DyVO₄ (I4₁/amd)
functional: SCAN
lattice constant a: 7.090 Å
lattice constant c: 6.260 Å
experiment: a = 7.09, c = 6.27 Å (ZrSiO4 type)

LuAg2 (I4/mmm)
functional: BEEF-vdW
lattice constant a: 3.707 Å
lattice constant c: 9.309 Å
experiment: a = 3.628, c = 9.113 Å (MoSi2 type)